{"formula": "ZrIrPdCu", "sg": "Pmmm, no. 47", "xc": "DFT (r2SCAN)", "(ρλ)_max (worst transport axis) [×10⁻¹⁶ Ω m²]": 43.3}
{"formula": "Zr4RuCu3", "sg": "P4/mmm, no. 123", "xc": "DFT (r2SCAN)", "Drude plasma energy ħΩ_p [eV]": 3.91, "square root of the mean-square Fermi velocity [×10⁵ m/s]": 3.26, "ρ0 × λ [×10⁻¹⁶ Ω m²]": 11.5, "minimum plasma frequency [eV]": 3.83, "ħω_p (max) [eV]": 4.07, "ρλ product along the best axis [×10⁻¹⁶ Ω m²]": 11.0}